{"formula": "hydroxylated monoclinic HfO2(-111), with 2.3 terminal OH and 2.3 bridging OH per nm²", "case": "surface O atom (bonded to 3 Hf, and to Si of the adsorbate; 1.4 Å below the adsorbate-free surface's top heavy atom) beside intact adsorbed SiH2(NMe2)2, coverage 0.76 per nm²", "xc": "HSE06 ΔSCF on r²SCAN+rVV10 geometries", "remark": "its lab check passed, but had no case like this; a bond of the surface opens", "binding energy E_b of the oxygen 1s level with respect to the vacuum level of the surface without adsorbates (calibrated to one measured line) [eV]": 536.04, "O 1s CLS relative to the substrate component [eV]": 0.84}
{"formula": "pristine (1̄11) facet of m-ZrO₂", "case": "surface O atom (bonded to 2 Zr, and to Ti of the adsorbate; 0.1 Å above the adsorbate-free surface's top heavy atom) beside intact adsorbed TiCl4, adsorbate coverage of 0.75 per nm²", "xc": "r²SCAN ΔSCF on r²SCAN+rVV10 geometries", "remark": "its lab check passed, but had no case like this", "binding energy E_b of the oxygen 1s level with respect to the vacuum level of the surface without adsorbates (calibrated to one measured line) [eV]": 536.03, "O 1s CLS relative to the substrate component [eV]": 0.88, "initial-state O 1s chemical shift referenced to the substrate signal [eV]": 0.85, "core-hole screening contribution to the O 1s BE shift relative to the substrate signal [eV]": 0.03}
{"formula": "hydroxylated anatase TiO₂(001) slab with 4.7 terminally bound OH per nm² of surface", "case": "O atom (bonded to C, and to Ti of the surface) of intact adsorbed EtCOOH, adsorbate coverage of 0.78 per nm²", "xc": "r²SCAN ΔSCF on r²SCAN+rVV10 geometries", "remark": "the real surface's full reconstruction is left out", "binding energy E_b of the oxygen 1s level with respect to the vacuum level of the surface without adsorbates (calibrated to one measured line) [eV]": 537.75, "O 1s CLS relative to the substrate component [eV]": 2.10, "initial-state O 1s chemical shift referenced to the substrate signal [eV]": 0.52, "core-hole screening contribution to the O 1s BE shift relative to the substrate signal [eV]": 1.58}
{"formula": "(0001) face of low quartz (α-SiO₂), terminated by geminal silanols at 9.7 per nm²", "case": "surface O atom (bonded to H and Si, and to Si of the adsorbate; donating an H bond to O; 0.1 Å below the adsorbate-free surface's top heavy atom) beside intact adsorbed SiF2, adsorbate coverage of 0.70 per nm²", "xc": "HSE06 ΔSCF on r²SCAN+rVV10 geometries", "remark": "its lab check passed, but had no case like this", "binding energy E_b of the oxygen 1s level with respect to the vacuum level of the surface without adsorbates (calibrated to one measured line) [eV]": 538.81, "O 1s CLS relative to the substrate component [eV]": 0.83}
{"formula": "hydroxylated α-Al₂O₃(0001) (15.3 bridging OH/nm²)", "case": "surface O atom (bonded to H and 2 Al, and to Ti of the adsorbate; donating 2 H bonds to O; 0.2 Å above the adsorbate-free surface's top heavy atom) beside intact adsorbed Ti(OMe)4, adsorbate coverage of 0.73 per nm²", "xc": "PBEsol ΔSCF on r²SCAN+rVV10 geometries", "remark": "its lab check passed, but had no case like this", "binding energy E_b of the oxygen 1s level with respect to the vacuum level of the surface without adsorbates (calibrated to one measured line) [eV]": 535.83, "O 1s CLS relative to the substrate component [eV]": 1.49}
{"formula": "hydroxylated wurtzite ZnO(0001) surface with 5.6 OH per nm² in bridge sites", "case": "O atom (in CH4GaO; bonded to H and Ga, and to Zn of the surface) of the adsorbed product of the step O-GaMe2* + H2O → O-GaMe(OH)* + CH4 (earlier: GaMe3 binds at O-H and loses Me as CH4), adsorbate coverage of 0.92 per nm²", "xc": "PBEsol ΔSCF on r²SCAN+rVV10 geometries", "remark": "its lab check passed, but had no case like this; the slab has an unscreened polarization field; the slab's own field lowers the top's lines by roughly 0.2 eV against the substrate's; the product may have lower forms", "binding energy E_b of the oxygen 1s level with respect to the vacuum level of the surface without adsorbates (calibrated to one measured line) [eV]": 535.05, "O 1s CLS relative to the substrate component [eV]": 1.53}